{"formula": "triclinic ordered Zn₀.₈Hg₀.₂Se₀.₂Te₀.₈", "sg": "P1", "xc": "Stillinger-Weber (force field)", "volume [Å³ per atom]": 28.2}
{"formula": "cubic TiFe₄In", "sg": "F4̄3m", "case": "(111) in-plane biaxial strain of +0.8%", "xc": "r2SCAN meta-GGA", "remark": "doubtful", "volume [Å³ per atom]": 13.9}